the Ti-W compound Ti4W in #87 was studied in r2SCAN+rVV10, where its ΔHf equals 0.04 eV atom⁻¹. Hf2Nb3Mo in Cmmm was studied in SevenNet-0 (machine-learned potential), where its volume per atom equals 18.8 Å3/atom. Zr3TiSe2Te6 in P2/m (+2% biaxial strain in the (001) plane, other dimensions held) was studied in r2SCAN+D3(BJ), where its density of states N(E) averaged over approximately EF ± 0.4 eV equals 0.299 states/eV per atom, its total energy per atom referenced to zero strain equals 5.369 meV per atom and its mean in-plane stress (negative in compression) equals 1.442 GPa. the Gd-Sn-Al compound GdSnAl3 in #107 (on the lattice of GdGaAl3) was studied in DFT-r2SCAN, where its minimum optical phonon frequency ω_min at the Γ point (imaginary modes negative) equals 72.33 cm⁻¹.